Q: What does r²SCAN give for self-diffusion in the copper crystal lattice (remark: this method missed its lab check)?
A: The Arrhenius activation energy for diffusion, including any point-defect formation term is 1.96 eV.